DFT results

With r2SCAN, we obtain for a neutral missing nitrogen atom (V<sub>N</sub>) (site 2 of 6) in AlB<sub>2</sub>N<sub>3</sub> (#6) (48-atom supercell) a mean outward shift of the defect site's first shell of neighbours of 0.042 Å and a largest shift of a host atom of 0.386 Å.
Calculations on ordered Cs<sub>0.75</sub>Rb<sub>0.25</sub>ScS<sub>2</sub> (#160) with PBEsol yield a static permittivity of 15.
Calculations on the (0 0 1) face of VSnS<sub>4</sub> (vanadium tin sulfide) (#14) (film thickness 9.3 Å) with r2SCAN yield a largest spin moment on one atom of 2.343 μB.
With PET-OMat-S (machine-learned potential), we obtain for the (10-11) face of intermetallic TiPt<sub>2</sub>Al<sub>4</sub> (#166) (film thickness 10.9 Å) a surface energy of 1.7 J/m2.
Calculations on neutral antisite vanadium on the iridium sublattice (next to 11 Ir and 1 V) in intermetallic VIr<sub>8</sub> (#139) (27-atom supercell, V-rich conditions) with HSE06 (remark: doubtful: it includes the strain energy of another functional's geometry) yield a defect formation energy of -1.5 eV.
With HSE06, we obtain for the (1 1 0) face of intermetallic Mn<sub>2</sub>FePtNi<sub>2</sub> (#99) (film thickness 5.8 Å) (remark: doubtful: the run may have ended in a false, metastable or unconverged electronic or spin state) a density of states within about 0.2 eV of the Fermi level of 0.261 states/eV per atom, a spin polarisation near the Fermi level of -8.89 % and a largest spin moment on one atom of 4.435 μB.
Calculations on Na<sub>3</sub>BaSr<sub>2</sub>AsSb<sub>2</sub> (#38) with MS0 yield an energy of formation of -0.9 eV/atom.
With r2SCAN, we obtain for the (10-10) face of intermetallic Ru<sub>5</sub>Ni (#155) (film thickness 6.6 Å) a density of states within about 0.2 eV of the Fermi level of 1.302 states/eV per atom.
With BLYP, we obtain for a substitutional platinum impurity at the gold site (Pt<sub>Au</sub>) (14-fold site) in intermetallic CaNi<sub>4</sub>Au<sub>8</sub> (#12) (1 out of 16) (remark: doubtful: it includes the strain energy of another functional's geometry) a substitution energy of 0.0 eV.
With PBEsol, we obtain for the (11-20) face of WMo<sub>2</sub>AlN<sub>4</sub> (tungsten molybdenum aluminum nitride) (#156) (film thickness 4.4 Å) a surface energy of 1.6 J/m2.
Calculations on a substitutional ruthenium impurity at the iridium site (Ru<sub>Ir</sub>) in ZrIrP (zirconium iridium phosphide) (#157) (1 out of 9) with r2SCAN yield a substitution energy of -0.2 eV.
With TM, we obtain for YCu<sub>2</sub>O<sub>4</sub> (yttrium copper oxide) (#15) (remark: doubtful: the cells may differ in a second way, such as a distortion that only some of them made, so their differences needn't come from the stated change) a density of states within about 0.4 eV of the Fermi level of 0.283 states/eV per atom, a spin polarisation near the Fermi level of 59.02 % and a largest spin moment on one atom of 0.310 μB.
With r2SCAN-L, we obtain for a neutral missing selenium atom (V<sub>Se</sub>) (site 5 of 5) in Zn<sub>7</sub>S<sub>2</sub>Se<sub>5</sub> (#8) (42-atom supercell) a theoretical widest gap near the Fermi level of 1.578 eV and a theoretical gap between filled and empty levels of 1.578 eV.
Calculations on the (1 1 0) face of intermetallic Ir<sub>3</sub>Rh<sub>2</sub> (#139) (film thickness 3.8 Å) with r2SCAN yield a mean distance to the nearest neighbour of 2.547 Å, a distance between the film's outermost nuclei of 1.844 Å and a shortest distance between two atoms of 2.484 Å.
Calculations on a neutral F interstitial in Ga3AlN3As (Cm) (32-atom cell, from the pure elements) with SevenNet-l3i5 (machine-learned potential) yield a defect formation energy of -2.6 eV.
With PBEsol, we obtain for a neutral Cu vacancy (7-fold site) in SrCu3Ge2 (P63/mmc) (36-atom cell, from the pure elements) a defect formation energy of 0.7 eV.